Calculated properties

dimerized Si(100) slab (2×1 reconstruction, one terminal H per dimer atom), band of the Si-H stretch of SiH bonded to three Si (2 modes per cell) at the reacting site after the step Si-H* + Si(nPr)Cl3 → Si-Si(nPr)Cl2* + HCl, 1.2 nm² cell
functional: PBEsol
remark: the product may have lower forms
harmonic wavenumber (intensity-weighted mean): 2109 cm-1